Calculated properties

## NiTi2 (Fm-3m, no. 225)
PBEsol results
softest optical mode frequency at q = 0 (negative if unstable): 228.2 cm-1

## InGaAs2 (P3m1, no. 156), (0001) biaxial strain, ε = -0.8%
PBE0 results
computed band gap: 1.03 eV
expt.: Ga0.5In0.5As (alloy, F-43m): band gap 0.72 eV (polycrystal, 300 K, direct, n = 5e16 to 2.5e18 cm-3, photoconductivity)

## NiFe (R-3m, no. 166), uniaxial [0001] strain of -1%
PBE results
magnetic moment: 1.60 μB/atom
expt.: unstrained Fe0.5Ni0.5 (alloy, Fm-3m): saturation moment per atom 1.56 μB (single crystal, 300 K, disordered, volume magnetization)

## ScYAlN3 (P3m1, no. 156)
rev-vdW-DF2 results
effective mass of electrons: 0.33 m_0

## SnZn3S4 (P4/mmm, no. 123)
rev-vdW-DF2 results
mean atomic volume: 18.8 Å^3/atom

## SnF2Br2 (Cmmm, no. 65), (010) biaxial strain, ε = +2.4%
r2SCAN+D3(BJ) results
half-trace of the in-plane stress tensor (compression negative): 2.632 GPa

## Mn3WP2As2 (Pm, no. 6), (001) biaxial strain, ε = +1.2%
r2SCAN results
computed band gap: 0.00 eV

## MgZnO2 (R-3m, no. 166), uniaxial [1-100] strain of -0.8%
PET-OMat-S (machine-learned potential) results
E(ε) − E(0): 0.442 meV/atom
longitudinal stress in uniaxial tension (+) or compression (−): -1.782 GPa